α-quartz SiO2(10-10) with 7.6 vicinal silanols per nm², etch step (*O)2SiF2 + HF(g) → (*O)SiF3 + *OH (HF breaking the Si-O back bond, with a neighbouring group of the surface as the proton's relay; once the site has reacted with 1 HF), 1.31 nm² cell
functional: HSE06-D3(BJ)//r2SCAN+rVV10 with a CCSD(T) cluster correction
remark: not checked against measurements
adsorption energy before reaction (negative if bound): -0.69 eV
reaction energy (from the separated reactants to the product): -0.37 eV